First-principles data

Within vdW-DF-cx+U, CdZnTe$_2$ in R3m is found to have an atomic volume of 31 Å3/atom.

Ta$_2$TiSi$_2$C$_5$ in P3m1 (pressurized to 10 GPa) was studied in DFT (r2SCAN), where its atomic volume equals 12 Å3/atom.

Ge4SSeTe2 in R3m (R3m order with 10% unlike pairs) was studied in DFT (r2SCAN), where its ΔE$_f$ equals -0.1 eV atom⁻¹.

Within hybrid DFT (HSE06), sinoite (disilicon dinitride oxide) ([100], [001] shear strain component = +2.4%) is found to have a calculated lowest direct band-gap energy E$_{dir}$ of 6.609 eV, a strain energy per atom of 1.372 meV atom⁻¹ and a shear stress τ of 1.546 GPa.